DFT results

CH3N(CH2)CH3 on the (0001) surface of ruthenium
functional: rev-vdW-DF2
d_min(C–Ru), adsorbate C to surface Ru: 2.18 Å
d_min(N–Ru), adsorbate N to surface Ru: 2.19 Å
C-H bond length of the adsorbed species: 1.14 Å
r_max(C–N), adsorbate-internal bonds: 1.49 Å